{"formula": "orthorhombic Si4TaTi(010) slab", "sg": "Amm2", "case": "5.3 Å film", "xc": "GGA-PBE", "remark": "doubtful: it includes the strain energy of another functional's geometry", "surface energy per unit area [J m-2]": 1.9}
{"formula": "tetragonal C4Nb2TaTi", "sg": "P4mm", "case": "neutral C vacancy (V_{C}) (next to 5 Nb and 1 Ti), 32-atom cell, from the pure elements", "xc": "r2SCAN+rVV10+SOC", "remark": "doubtful: it includes the strain energy of another functional's geometry", "defect formation energy [eV]": 0.8}